Calculated properties

We ran r2SCAN meta-GGA on Li$_4$NiHgSn$_2$ (P-4m2) and found that its density of states at the Fermi level with spin-orbit coupling is 0.28 per eV per atom.
When Ca3Co4Ga2 (C2/m) is calculated with r2SCAN meta-GGA, the ω$_p$ is 3.26 eV, the √⟨v_F²⟩ is 4.66 ×10⁵ m/s, the interconnect figure of merit ρλ is 25.5 ×10⁻¹⁶ Ω m², the minimum plasma energy ħω_p is 1.62 eV, the highest plasma frequency ω$_p$ in any direction is 4.78 eV and the resistivity × MFP along the best axis is 12.8 ×10⁻¹⁶ Ω m².
When ZrFe$_5$B$_2$ (Immm) is calculated with r2SCAN+SOC, the magnetocrystalline anisotropy constant is 0.27 MJ/m³, the magnetocrystalline anisotropy (MCA) is 0.030 meV per magnetic atom, the anisotropy field B$_a$ is 0.48 T, the κ (magnetic hardness) is 0.41, the theoretical maximum energy product is 359 kJ/m³ and the spin magnetization is 1.42 T.
We ran r2SCAN meta-GGA on Ag$_2$ZrIn (P4mm) and found that its In 5p electron count per atom (filled states) is 2.4 and its DOS-weighted average of E − E$_F$ over occupied In 5p states is -3.15 eV.